InDyTe₂ (space group No. 166)
functional: r²SCAN+rVV10
atomic volume: 33.0 Å³/atom